Crystal  Space group  Case  Theory  Remark  Result  observed
kesterite Cu2ZnSnSe4  I-4  +1.12% shear strain between [110] and [001]  PBE  -  average nearest-neighbor distance ⟨dNN⟩ 2.466 Å; smallest first-neighbour distance of selenium 2.434 Å; maximum distance from Se to its first-shell neighbors 2.629 Å  -
fcc Fe  Fm-3m  -  PBE  not the ground state  density 8.804 g/cm3; average nearest-neighbor distance ⟨dNN⟩ 2.461 Å; cell parameter a 3.480 Å; mean distance between the iron site and the 12 closest atoms 2.461 Å  density = 7.65 g/cm³ (γ, fcc, high-temperature phase), a = 3.647 Å (γ (fcc), above 912 °C)